Simulation summary

At the r2SCANh level, Sc₂NbVO₈ (Amm2, orthorhombic) (remark: doubtful: it includes the strain energy of another functional's geometry) shows a ΔH_mix relative to ScVO₄ (Cmcm) and ScNbO₄ (Cmcm) of 7.190 meV per atom.